Calculated properties

We ran rSCAN on PdCoY2C in P4/mmm, #123 and found that its electronic density of states near the Fermi level (within about 0.2 eV) is 0.451 states/eV per atom.